Computed values

[a fit to the RPA's screening (on r²SCAN's bands)] Zn3Ga7Ge3N13 (space group P63): screening parameter μ = 1.39 Å⁻¹
[a fit to the RPA's screening (on r²SCAN's bands)] BaCaNI (space group R3m): screening parameter μ = 1.24 Å⁻¹
[a fit to the RPA's screening (on r²SCAN's bands)] CdAl2SnN4 (space group Pc): screening parameter μ = 1.37 Å⁻¹
[a fit to the RPA's screening (on r²SCAN's bands)] CuPSe2 (space group P21/c): screening parameter μ = 1.23 Å⁻¹
[a fit to the RPA's screening (on r²SCAN's bands)] LuSn2NbO6 (space group R3): screening parameter μ = 1.24 Å⁻¹
[a fit to the RPA's screening (on r²SCAN's bands)] Bi6O8S (space group R-3): screening parameter μ = 1.25 Å⁻¹
[a fit to the RPA's screening (on r²SCAN's bands)] Al2Si2Te7 (space group C2): screening parameter μ = 1.13 Å⁻¹
[a fit to the RPA's screening (on r²SCAN's bands)] LiCu3Zr2O6 (space group C2/m): screening parameter μ = 1.33 Å⁻¹